Simulation summary

SrCdGa3 (space group I-4m2, No. 119), (100)-oriented surface
functional: r2SCAN
specific surface energy: 0.81 J m-2

SrBi2Ta2O9 (space group I4/mmm), (105) surface
functional: r2SCAN
remark: perhaps lowered by a distortion
specific surface energy: 1.23 J m-2

Mg3Zn3Ga8 (space group Immm, No. 71), (123)-oriented surface
functional: r2SCAN
specific surface energy: 0.61 J m-2

tantalum tetratelluride (TaTe4) (space group P4/mcc, No. 124), (210)-oriented surface
functional: r2SCAN
specific surface energy: 0.14 J m-2

Ti3GaC (space group Cmcm, No. 63), (021)-oriented surface
functional: PBEsol
specific surface energy: 2.43 J m-2

Sn3WO6 (space group C2/c), (001) surface
functional: r2SCAN
specific surface energy: 0.14 J m-2

In23Se28 (space group Cm), (201) surface
functional: r2SCAN+rVV10
specific surface energy: 0.40 J m-2

VCoSb (space group F-43m), (100) surface
functional: r2SCAN
specific surface energy: 1.44 J m-2

TmAgTe2 (space group P3m1, No. 156), (01-11)-oriented surface
functional: r2SCAN+rVV10
remark: may be polar
specific surface energy: 0.45 J m-2

Fe12Rh (space group R-3, No. 148), (10-10)-oriented surface
functional: r2SCAN
specific surface energy: 2.56 J m-2

ThPt2Al2 (space group P4/nmm, No. 129), (112)-oriented surface
functional: r2SCAN
specific surface energy: 1.41 J m-2

SnSe2 (space group I4/mcm), (110) surface
functional: r2SCAN+rVV10
specific surface energy: 0.32 J m-2

CsCl-type nickel monosilicide, (110)-oriented surface, treated as non-magnetic
functional: r2SCAN
specific surface energy: 0.53 J m-2

WMoC2 (space group P-6m2, No. 187), (11-20)-oriented surface
functional: r2SCAN
specific surface energy: 3.80 J m-2

MgNi2 (space group Fd-3m, No. 227), (331)-oriented surface
functional: r2SCAN+rVV10
specific surface energy: 2.08 J m-2

half-Heusler CePdBi, (100)-oriented surface
functional: r2SCAN+rVV10
remark: may be polar
specific surface energy: 1.10 J m-2

CdGa2Cl8 (space group Pc, No. 7), (010)-oriented surface
functional: r2SCAN+rVV10
specific surface energy: 0.11 J m-2

MgV47N24 (space group Cm, No. 8), (110)-oriented surface
functional: r2SCAN
specific surface energy: 2.87 J m-2

Hf2AgN (space group P63/mmc), (10-10) surface
functional: r2SCAN
specific surface energy: 1.71 J m-2

Bi2TiO5 (space group Cmc2_1, No. 36), (100)-oriented surface
functional: r2SCAN+rVV10
specific surface energy: 0.89 J m-2

V2FeGe (space group P4_2/mmc, No. 131), (201)-oriented surface
functional: r2SCAN
specific surface energy: 2.25 J m-2

Dy2Au3Ga5 (space group Cmc2_1, No. 36), (021)-oriented surface
functional: r2SCAN
specific surface energy: 1.18 J m-2

In4Sb2S9 (space group P2_1/m, No. 11), (101)-oriented surface
functional: r2SCAN+rVV10
specific surface energy: 0.30 J m-2

Ag2BeSnTe4 (space group I-4, No. 82), (112)-oriented surface
functional: r2SCAN+rVV10
remark: may be polar
specific surface energy: 0.49 J m-2